DFT results

## ordered Cd0.6Hg0.4S (R3m, #160), ε_[0001] = -2%, uniaxial
HSE06 results
mean transverse strain: 0.597 %

## AlN (P42/mnm), +1.5% uniaxial strain along [110]
r2SCAN results
mean transverse strain: -0.281 %

## Ga2AlN3 (I-4m2, #119), ε_[110] = +0.8%, uniaxial
r2SCAN results
mean transverse strain: -0.279 %

## AgCu5 (P4/mmm), +1.5% uniaxial strain along [110]
r2SCAN results
mean transverse strain: -0.634 %

## InGa2N3 (I-4m2, #119), ε_[001] = +3%, uniaxial
r2SCAN results
mean transverse strain: -1.073 %

## Ni5SiAs (P4/mmm, #123), ε_[001] = +0.5%, uniaxial
r2SCAN results
mean transverse strain: -0.219 %

## LuTi2Ga4 (I4/mmm, #139), ε_[001] = +2.4%, uniaxial
r2SCAN results
mean transverse strain: -0.499 %

## wurtzite InP (P63mc), -0.8% uniaxial strain along [11-20]
HSE06 results
mean transverse strain: 0.212 %

## TaNbCuAl3 (R3m, #160), ε_[1-100] = -2%, uniaxial
r2SCAN results
mean transverse strain: 0.380 %

## Mg3CdTeS3 (R3m), +0.5% uniaxial strain along [11-20]
r2SCAN results
mean transverse strain: -0.170 %

## La2Rh4NiPdB2 (I4/mmm, #139), ε_[001] = -1.5%, uniaxial
r2SCAN results
mean transverse strain: 0.407 %

## In4Bi (P-3m1, #164), ε_[1-100] = +0.8%, uniaxial
r2SCAN results
mean transverse strain: -0.322 %

## alpha-tin monoxide, ε_[110] = -1%, uniaxial
r²SCAN+D3(BJ) results
mean transverse strain: 0.175 %

## LiZrSe2 (P-3m1, #164), ε_[0001] = +0.75%, uniaxial
r2SCAN results
mean transverse strain: -0.121 %

## tetragonal scheelite bismuth vanadate, ε_[001] = +2%, uniaxial
r2SCAN results
mean transverse strain: -0.569 %

## NaRhS2 (P-3m1), +2% uniaxial strain along [11-20]
r2SCAN results
mean transverse strain: -0.555 %